| compound | case | method | remark | result |
|---|---|---|---|---|
| F⁻ attack on the germanium model cluster Ge(GeH3)F2-GeH3 with Ge–Ge bond rupture in aqueous solution | 3 further explicit waters, etchant at 1 mol/L, associative path | ωB97M-V/SMD//B3LYP-D4 | this method missed its lab check; no saddle was found, so a constrained structure stands in for it | activation free energy from the separated reactants to the first transition state (Ge–F bond formation) at 25 °C 32.5 kJ/mol |
| reaction of the SiGe model cluster SiH2(GeH3)-GeH3 with OH⁻ and N(CH3)4⁺ in water that breaks the Si–Ge bond | 3 further explicit waters, etchant at 1 mol/L, its parts already together, associative path | PBE0-D3(BJ)/SMD//B3LYP-D4 | this method missed its lab check; a structure keeps a stray imaginary mode; the vibrations don't confirm a saddle | activation free energy from the separated reactants to the first transition state (Si–O bond formation) at 25 °C 50.7 kJ/mol |
| F⁻-assisted reaction Si(OH)2F-OSi(OH)3 + H2O (aq, Si-O cleavage, SiO2 cluster model) | 3 further explicit waters, etchant at 1 mol/L, associative path | r2SCAN-D4/SMD//B3LYP-D4 | this method missed its lab check; in ωB97M-V/SMD it lies below a neighboring minimum, so is no barrier from that side | activation free energy from the separated reactants to the first transition state (Si–O bond formation) at 25 °C 6.7 kJ/mol |
| the aqueous oxidation of the Si-Ge bond of Si(OSiH3)2(GeH3)-GeH3 (a cluster model of SiGe under its native oxide) by H2O2 | 3 further explicit waters, etchant at 1 mol/L, multistep oxidation | LC-ωPBE-D3(BJ)/SMD//B3LYP-D4 | this method missed its lab check; in ωB97M-V/SMD it lies below a neighboring minimum, so is no barrier from that side | Gibbs free energy of the first transition state (Si-O bond formation and H transfer) relative to the separated reactants at 25 °C 67.3 kJ/mol |
| aqueous SiH2F-GeH3 + OH⁻ reaction (Si–Ge cleavage, SiGe cluster model) | 3 further explicit waters, etchant at 1 mol/L, associative path | DLPNO-CCSD(T)/CBS//B3LYP-D4 plus ωB97M-V/SMD solvation | this method missed its lab check; no saddle was found, so a constrained structure stands in for it; in ωB97M-V/SMD it lies below a neighboring minimum, so is no barrier from that side | Gibbs free energy of the first transition state (Si-O bond formation and H transfer) relative to the separated reactants at 25 °C 32.4 kJ/mol |
| the aqueous cleavage of the Si-F bond of Si(SiH3)3-F (a cluster model of silicon after a halogen's etch) by OH⁻ | 6 further explicit waters, etchant at 1 mol/L, associative path | ωB97M-V/SMD//B3LYP-D4 | this method missed its lab check; in ωB97M-V/SMD it lies below a neighboring minimum, so is no barrier from that side | Gibbs free energy of the first transition state (Si-O bond formation and H transfer) relative to the separated reactants at 25 °C 7.6 kJ/mol |
| Si–O bond cleavage in Si(OH)3-OPO(OH)2 (phosphosilicate glass model cluster) via acidic hydrolysis with aqueous H3O⁺ | 3 further explicit waters, etchant at 1 mol/L, associative path | r2SCAN-D4/SMD//B3LYP-D4 | this method missed its lab check; in ωB97M-V/SMD it lies below a neighboring minimum, so is no barrier from that side; probably too high, as the hydronium must stay beside the bond | activation free energy from the separated reactants to the first transition state (Si–O bond formation) at 25 °C 33.3 kJ/mol; ΔG of TS2 vs. separated reactants (H transfer, 25 °C) 37.4 kJ/mol; Gibbs energy ΔG of the Si–O bond-breaking transition state TS3 at 25 °C referenced to infinitely separated reactants 46.3 kJ/mol |
| aqueous W-O scission with HF as the etching species (WO2(OH)-OWO2OH cluster for WO3) | 3 further explicit waters, etchant at 1 mol/L, a path on which the metal first binds the new group | LC-ωPBE-D3(BJ)/SMD//B3LYP-D4 | this method missed its lab check; in ωB97M-V/SMD it lies below a neighboring minimum, so is no barrier from that side; includes the metal's uptake of water; the metal may hold too few waters; forms with a further bridge, which can be much lower, were left out | activation free energy from the separated reactants to the first transition state (W–F bond formation) at 25 °C -16.9 kJ/mol |
| aqueous SiHF2-GeH3 + OH⁻ reaction (Si–Ge cleavage, SiGe cluster model) | 3 further explicit waters, etchant at 1 mol/L, associative path | DLPNO-CCSD(T)/CBS//B3LYP-D4 plus ωB97M-V/SMD solvation | this method missed its lab check; no saddle was found, so a constrained structure stands in for it | Gibbs free energy of the first transition state (Si-O bond formation and H transfer) relative to the separated reactants at 25 °C 45.6 kJ/mol |
| Si-Ge bond oxidation in an aqueous medium with H2O2 as the oxidizing agent (SiGe represented by a SiH2(OH)-Ge(SiH3)3 cluster) | 3 further explicit waters, etchant at 1 mol/L, multistep oxidation | ωB97M-V/C-PCM//B3LYP-D4 | this method missed its lab check; in ωB97M-V/SMD it lies below a neighboring minimum, so is no barrier from that side | Gibbs free energy of the first transition state (Si-O bond formation and H transfer) relative to the separated reactants at 25 °C 73.3 kJ/mol; ΔG‡ of TS2 (2 H transfers) measured from the separated reactants at 25 °C 80.9 kJ/mol |
| the aqueous cleavage of the Si-H bond of SiH-H on an edge of a ten-atom cage cut from silicon and capped with H, as on a (100) face (a cluster model of silicon) by HF2⁻ | 3 further explicit waters, etchant at 1 mol/L, associative path | r2SCAN-D4/SMD//B3LYP-D4 | this method missed its lab check; a structure keeps a stray imaginary mode; the vibrations don't confirm a saddle | activation free energy from the separated reactants to the first transition state (Si–F bond formation) at 25 °C 107.7 kJ/mol |
| aqueous SiH2(OH)-Ge(SiH3)3 + HF2⁻ reaction (Si–Ge cleavage, SiGe cluster model) | 3 further explicit waters, etchant at 1 mol/L, associative path | ωB97M-V/C-PCM//B3LYP-D4 | this method missed its lab check; no saddle was found, so a constrained structure stands in for it | activation free energy from the separated reactants to the first transition state (Si–F bond formation) at 25 °C 72.4 kJ/mol |